Simulation summary

1. LaZnGe3 (I-4m2): LDA V/N 20 Å3/atom
2. YBi3Se4F4 (P3m1): HSE06+D3(BJ) effective mass of electrons 0.41 m_0
3. YFe2Ga2C (P4/mmm): r²SCAN DOS within ~0.2 eV of EF 0.489 states/eV per atom
4. TaCu2In (Fm-3m): HSE DOS within ~0.2 eV of EF 0.364 states/eV per atom, average vF 4.813 10⁵ m/s
5. LuVS4 (C2/c): BEEF-vdW DOS within ~0.4 eV of EF 0.305 states/eV per atom
6. CaMgGe (P63/mmc): SevenNet-0 (machine-learned potential) Voigt–Reuss–Hill shear modulus 18.55 GPa, VRH Young's modulus 48.78 GPa, C11 84.72 GPa, C12 49.91 GPa, C13 28.84 GPa, C33 44.80 GPa
7. Zr6RuIn2 (P-62m): GGA-PBEsol lowest Γ-point phonon frequency excluding acoustic modes (imaginary reported as negative) 71.99 cm⁻¹
8. Ge3Si11 (R3m): GGA-PBEsol effective mass of electrons 0.26 m_0
9. KNaCaSn (F-43m): GGA-PBEsol V/N 30 Å3/atom
10. ZrNbNiSi3 (Amm2): GGA-PBEsol V/N 15 Å3/atom
11. Ag2LaAs2 (P-3m1): LDA V/N 22 Å3/atom
12. Cs2YbCl4 (I4/mmm): SevenNet-0 (machine-learned potential) lowest Γ-point phonon frequency excluding acoustic modes (imaginary reported as negative) 29.91 cm⁻¹